First-principles data

bare cubic TaN(100), distorted, surface N atom (bonded to 4 Ta, and to Ga of the adsorbate; 0.2 Å above the adsorbate-free surface's top heavy atom) beside intact adsorbed GaEt3, coverage 0.65 per nm² / r²SCAN+rVV10 (remark: the thin slab distorts; the surface is metastable, as it has a lower form) / shortest N–Ta bond length 2.16 Å / longest N-Ta bond distance 2.23 Å / surface–adsorbate N–Ga bond length 2.01 Å